First-principles data

We ran r2SCAN with spin–orbit coupling on LiTlCdSe3 (Cm) and found that its valence split off energy is 0.36 eV, its valence spin splitting is 0.00 meV, its valence spin splitting coefficient α is 0.20 eV Å, its conduction spin splitting is 0.00 meV and its conduction spin splitting coefficient α is 0.08 eV Å. We ran r2SCAN with spin–orbit coupling on LiCdSb (F-43m) and found that its valence split off energy is 0.65 eV, its valence spin splitting is 0.00 meV and its conduction spin splitting is 0.00 meV. When MoSI (F-43m) is calculated with r2SCAN with spin–orbit coupling, the valence split off energy is 0.019 eV, the valence spin splitting is 0.00 meV and the conduction spin splitting is 0.00 meV. We ran r2SCAN with spin–orbit coupling on Li5AgSe3 (C2/c) and found that its valence split off energy is 0.24 eV, its valence spin splitting is 0.00 meV, its valence spin splitting coefficient α is 0.00 eV Å, its conduction spin splitting is 0.00 meV and its conduction spin splitting coefficient α is 0.00 eV Å. We ran r2SCAN with spin–orbit coupling on LiCu3TiSe4 (P-43m) and found that its valence split off energy is 0.039 eV, its valence spin splitting is 0.00 meV and its conduction spin splitting is 0.00 meV. We ran r2SCAN with spin–orbit coupling on K6SI2Cl2 (C2/m) and found that its valence split off energy is 0.059 eV, its valence spin splitting is 0.00 meV, its valence spin splitting coefficient α is 0.00 eV Å, its conduction spin splitting is 0.00 meV and its conduction spin splitting coefficient α is 0.00 eV Å. When MgGeF6 (Fm-3m) is calculated with r2SCAN with spin–orbit coupling, the valence split off energy is 0.034 eV, the valence spin splitting is 0.00 meV, the valence spin splitting coefficient α is 0.00 eV Å, the conduction spin splitting is 0.00 meV and the conduction spin splitting coefficient α is 0.00 eV Å. When MgPo (F-43m) is calculated with r2SCAN with spin–orbit coupling, the valence split off energy is 2.58 eV, the valence spin splitting is 0.00 meV and the conduction spin splitting is 0.00 meV. We ran r2SCAN with spin–orbit coupling on HgAl2Te3Se (P1) and found that its valence split off energy is 0.70 eV, its valence spin splitting is 4 meV, its valence spin splitting coefficient α is 0.28 eV Å, its conduction spin splitting is 5 meV and its conduction spin splitting coefficient α is 0.34 eV Å. We ran r2SCAN with spin–orbit coupling on Li2InGaTe4 (I-4) and found that its valence split off energy is 0.85 eV, its valence spin splitting is 0.00 meV, its valence spin splitting coefficient α is 0.16 eV Å, its conduction spin splitting is 38 meV and its conduction spin splitting coefficient α is 0.63 eV Å. We ran r2SCAN with spin–orbit coupling on ScTaS4 (C2/m) and found that its valence split off energy is 0.13 eV, its valence spin splitting is 0.00 meV, its valence spin splitting coefficient α is 0.00 eV Å, its conduction spin splitting is 0.00 meV and its conduction spin splitting coefficient α is 0.00 eV Å. When Li3LaY2Se6 (C2/m) is calculated with r2SCAN with spin–orbit coupling, the valence split off energy is 0.40 eV, the valence spin splitting is 0.00 meV, the valence spin splitting coefficient α is 0.00 eV Å, the conduction spin splitting is 0.00 meV and the conduction spin splitting coefficient α is 0.00 eV Å. When LiTlBr4 (I-4) is calculated with r2SCAN with spin–orbit coupling, the valence split off energy is 0.44 eV, the valence spin splitting is 0.00 meV, the conduction spin splitting is 0.00 meV and the conduction spin splitting coefficient α is 0.08 eV Å. We ran r2SCAN with spin–orbit coupling on AcSeF (P63/mmc) and found that its valence split off energy is 0.59 eV, its valence spin splitting is 0.00 meV, its valence spin splitting coefficient α is 0.00 eV Å, its conduction spin splitting is 0.00 meV and its conduction spin splitting coefficient α is 0.00 eV Å. We ran r2SCAN with spin–orbit coupling on Ca6Ge2NF (Fm-3m) and found that its valence split off energy is 0.14 eV, its valence spin splitting is 0.00 meV, its valence spin splitting coefficient α is 0.00 eV Å, its conduction spin splitting is 0.00 meV and its conduction spin splitting coefficient α is 0.00 eV Å. We ran r2SCAN with spin–orbit coupling on rock salt LiF and found that its valence split off energy is 0.064 eV, its valence spin splitting is 0.00 meV, its valence spin splitting coefficient α is 0.00 eV Å, its conduction spin splitting is 0.00 meV and its conduction spin splitting coefficient α is 0.00 eV Å. We ran r2SCAN with spin–orbit coupling on Rb2ThTeO6 (Fm-3m) and found that its valence split off energy is 0.018 eV, its valence spin splitting is 0.00 meV, its valence spin splitting coefficient α is 0.00 eV Å, its conduction spin splitting is 0.00 meV and its conduction spin splitting coefficient α is 0.00 eV Å. When CdRhF5 (C2/c) is calculated with r2SCAN with spin–orbit coupling, the valence split off energy is 0.15 eV, the valence spin splitting is 0.00 meV, the valence spin splitting coefficient α is 0.00 eV Å, the conduction spin splitting is 0.00 meV and the conduction spin splitting coefficient α is 0.00 eV Å. We ran r2SCAN with spin–orbit coupling on KCaRhH6 (F-43m) and found that its valence split off energy is 0.19 eV, its valence spin splitting is 170 meV and its conduction spin splitting is 0.00 meV. When FrK2TaTe4 (I-42m) is calculated with r2SCAN with spin–orbit coupling, the valence split off energy is 0.42 eV, the valence spin splitting is 6 meV, the valence spin splitting coefficient α is 0.17 eV Å, the conduction spin splitting is 2 meV and the conduction spin splitting coefficient α is 0.10 eV Å. We ran r2SCAN with spin–orbit coupling on Ca3AsCl3 (Pm-3m) and found that its valence split off energy is 0.22 eV, its valence spin splitting is 0.00 meV, its valence spin splitting coefficient α is 0.00 eV Å, its conduction split off energy is 0.001 eV and its conduction spin splitting is 0.00 meV. When Li2AgSb (F-43m) is calculated with r2SCAN with spin–orbit coupling, the valence split off energy is 0.52 eV, the valence spin splitting is 0.00 meV and the conduction spin splitting is 0.00 meV. When Rb2KRhH6 (Fm-3m) is calculated with r2SCAN with spin–orbit coupling, the valence split off energy is 0.21 eV, the valence spin splitting is 0.00 meV, the valence spin splitting coefficient α is 0.00 eV Å, the conduction spin splitting is 0.00 meV and the conduction spin splitting coefficient α is 0.00 eV Å. When Ag4IBr3 (I-42m) is calculated with r2SCAN with spin–orbit coupling, the valence split off energy is 0.27 eV, the valence spin splitting is 0.00 meV, the valence spin splitting coefficient α is 0.10 eV Å and the conduction spin splitting is 0.00 meV. When chalcopyrite ZnSiAs2 is calculated with r2SCAN with spin–orbit coupling, the valence split off energy is 0.28 eV, the valence spin splitting is 4 meV, the valence spin splitting coefficient α is 0.23 eV Å and the conduction spin splitting is 0.00 meV. When Cu2Ga2TeS3 (C2) is calculated with r2SCAN with spin–orbit coupling, the valence split off energy is 0.11 eV, the valence spin splitting is 4 meV, the valence spin splitting coefficient α is 0.33 eV Å, the conduction spin splitting is 4 meV and the conduction spin splitting coefficient α is 0.32 eV Å. When BeGa2Te4 (I-4) is calculated with r2SCAN with spin–orbit coupling, the valence split off energy is 0.86 eV, the valence spin splitting is 0.00 meV, the valence spin splitting coefficient α is 0.16 eV Å and the conduction spin splitting is 0.00 meV. We ran r2SCAN with spin–orbit coupling on Na2HfS3 (C2/m) and found that its valence split off energy is 0.16 eV, its valence spin splitting is 0.00 meV, its valence spin splitting coefficient α is 0.00 eV Å, its conduction spin splitting is 0.00 meV and its conduction spin splitting coefficient α is 0.00 eV Å. When Ba2Br3Cl (Pn-3m) is calculated with r2SCAN with spin–orbit coupling, the valence split off energy is 0.014 eV, the valence spin splitting is 0.00 meV, the valence spin splitting coefficient α is 0.00 eV Å, the conduction spin splitting is 0.00 meV and the conduction spin splitting coefficient α is 0.00 eV Å. When NaCa2LaS4 (P2/m) is calculated with r2SCAN with spin–orbit coupling, the valence split off energy is 0.075 eV, the valence spin splitting is 0.00 meV, the valence spin splitting coefficient α is 0.00 eV Å, the conduction spin splitting is 0.00 meV and the conduction spin splitting coefficient α is 0.00 eV Å. When CaMg2Sb2 (P-3m1) is calculated with r2SCAN with spin–orbit coupling, the valence split off energy is 0.66 eV, the valence spin splitting is 0.00 meV, the valence spin splitting coefficient α is 0.00 eV Å, the conduction spin splitting is 0.00 meV and the conduction spin splitting coefficient α is 0.00 eV Å. When CsCd4As3 (P4/mmm) is calculated with r2SCAN with spin–orbit coupling, the valence split off energy is 0.27 eV, the valence spin splitting is 0.00 meV, the valence spin splitting coefficient α is 0.00 eV Å, the conduction spin splitting is 0.00 meV and the conduction spin splitting coefficient α is 0.00 eV Å.